Calculated properties

1. CdMg3S3Se (Pmm2, No. 25): WC formation enthalpy -1.24 eV atom⁻¹
2. TaVIr2 (I-4m2): r2SCAN+rVV10 (remark: doubtful: it includes the strain energy of another functional's geometry) formation enthalpy -0.54 eV atom⁻¹
3. C15 TiCo2: AM05 formation enthalpy -0.32 eV atom⁻¹
4. Zr2TiNiSi4 (Pm, No. 6): PBEsol formation enthalpy -0.70 eV atom⁻¹
5. Mg2ScCu (I4/mmm, No. 139): r2SCAN formation enthalpy -0.14 eV atom⁻¹
6. Ba2CoAuN (P4/mmm, No. 123): SevenNet-0 (machine-learned potential) formation enthalpy -0.53 eV atom⁻¹
7. Sr2AlAu (Amm2): PBEsol formation enthalpy -0.45 eV atom⁻¹
8. MgCd2HgTe4 (Amm2, No. 38): WC (remark: doubtful: it includes the strain energy of another functional's geometry) formation enthalpy -0.43 eV atom⁻¹